[r2SCAN+rVV10] clean Ta(110), Al atom (in C2H5Al; bonded to 2 C, and to 2 Ta of the surface) of reacted AlMe3 (split into C2H5Al (on Ta), H (on Ta) and CH3 (on Ta)), surface concentration Γ = 0.81 nm⁻² (remark: other products may be lower): min. Al-C bond distance = 1.96 Å, d_max(Al–C) = 2.19 Å, closest Al–Ta contact distance to the surface = 2.69 Å, length of the longest bond from aluminum to surface tantalum = 2.86 Å, height z (z = 0 at the top heavy atom of the adsorbate-free surface) = 2.2 Å